Simulation summary

Within PBE+D3(BJ), PrBiSe2Cl2 (space group P4mm) is found to have an E_form of -1.4 eV/atom.
Within DFT-PBEsol, ordered Mg0.5Zn0.5Te (space group P3m1) (-0.8% biaxial strain in the (0001) plane) is found to have a volume per atom of 30 Å³/atom.